Simulation summary

Ca2Mg2SnGe [Imma] by SCAN+rVV10 (remark: doubtful: it includes the strain energy of another functional's geometry) → energy relative to the composition-weighted average of CaMgSn and CaMgGe in their P4/nmm forms 13.95 meV/atom